Calculated properties

Compound & Symmetry & Case & Functional & Remark & Specific surface energy [J/m2] \\
\hline
NiGeO3 & R-3, #148 & (10-14) face & r²SCAN+U & - & 1.3 \\
Sc6Sn2O & P-3m1 & (02-21) surface & r2SCAN & - & 1.1 \\
Sc5O & C2/c, #15 & (110) face & r2SCAN & - & 1.3 \\
KNiSbO4 & C2, #5 & (100) face & r²SCAN+U & - & 0.4 \\
PtGeS & Pca21, #29 & (010) face & r²SCAN+rVV10 & - & 1.0 \\
TlY5Te4 & I4/m, #87 & (130) face & r2SCAN & - & 0.5 \\
La4O & Pm-3m, #221 & (111) face & r²SCAN+rVV10 & - & 0.9 \\
double perovskite Ca2ScNbO6 & - & (11-3) face & r2SCAN & - & 1.3 \\
Sr2CuGa & R3m, #160 & (0001) face & r²SCAN+rVV10 & - & 0.3 \\
Ho2RuZn3 & R-3m, #166 & (02-21) face & r2SCAN & - & 1.4 \\
Sc2GeTe4 & I-42d, #122 & (101) face & r²SCAN+rVV10 & perhaps lowered by a distortion & 0.5 \\
K2Sn2S5 & C2/c, #15 & (021) face & r²SCAN+rVV10 & - & 0.3 \\
Li2Er2B2TeO10 & P21/c & (100) surface & r2SCAN & - & 0.7 \\
Sc5Ag3 & P4/mmm, #123 & (103) face & r2SCAN & - & 1.3 \\
SrRh2Sb2 & P4/nmm, #129 & (102) face & r²SCAN+rVV10 & - & 1.1 \\
dibarium silicide & Pnma, #62 & (210) face & r2SCAN & - & 0.6 \\
ErNi2P2 & I4/mmm, #139 & (103) face, non-spin-polarized & r2SCAN & - & 1.1 \\
Sm3GaO6 & Cmc21 & (110) surface & r2SCAN & - & 1.1 \\
alpha-PbO2-type magnesium fluoride & - & (021) face & r2SCAN & - & 0.9 \\
Sr3LaFe2Ta2O12 & P1, #1 & (011) face & r2SCAN & - & 1.1 \\
SbAsTeSe2 & R3m & (11-20) surface & r²SCAN+rVV10 & - & 0.5 \\
MoFe2 Laves phase & P63/mmc & (20-21) surface & r2SCAN & - & 2.7 \\
Ba4Bi2O & I4mm, #107 & (110) face & r²SCAN+rVV10 & - & 0.6 \\
B2 LuMg & Pm-3m & (100) surface & r2SCAN & - & 1.1 \\
MoF6 & Pnma & (001) surface & r²SCAN+rVV10 & - & 0.1 \\
trifluoroiodomethane & Cmce, #64 & (112) face & r²SCAN+rVV10 & - & 0.1 \\
Mg(BrO3)2·H2O & P21/c, #14 & (010) face & r2SCAN & perhaps lowered by a distortion & 0.2 \\
rubidium chromate & Pnma, #62 & (210) face, non-spin-polarized & r2SCAN & - & 0.3 \\
Dy3CuO & Cmcm & (132) surface & r2SCAN & - & 1.2 \\
ZrSn4O10 & P-1, #2 & (-112) face & r2SCAN & - & 1.4 \\
Ag8Au3 & C2/m & (010) surface & r2SCAN & - & 1.0 \\
Ba5Sb2O2 & Cc, #9 & (110) face & r²SCAN+rVV10 & - & 0.6 \\